Simulation summary

Compound  Symmetry  Functional  Result
In2RhMg3  Cmmm, No. 65  DFT (r2SCAN)  Rh 4d PDOS at EF (states/eV/Rh atom) 0.52; In 5s PDOS at EF (states/eV/In atom) 0.095; In 5p PDOS at EF (states/eV/In atom) 0.45
LaMg7  P-6m2  DFT (r2SCAN)  La 5d PDOS at EF (states/eV/La atom) 2.13; La 4f PDOS at EF (states/eV/La atom) 0.12
Al4Pd2RuLa  R-3m, No. 166  DFT (r2SCAN)  La 5d PDOS at EF (states/eV/La atom) 0.95; La 4f PDOS at EF (states/eV/La atom) 0.14; Ru 4d PDOS at EF (states/eV/Ru atom) 0.51; Pd 4d PDOS at EF (states/eV/Pd atom) 0.19; Al 3p PDOS at EF (states/eV/Al atom) 0.31
La2Rh2Zn15  R-3m  DFT (r2SCAN)  La 5d PDOS at EF (states/eV/La atom) 0.85; La 4f PDOS at EF (states/eV/La atom) 0.087; Rh 4d PDOS at EF (states/eV/Rh atom) 0.62; Zn 3d PDOS at EF (states/eV/Zn atom) 0.009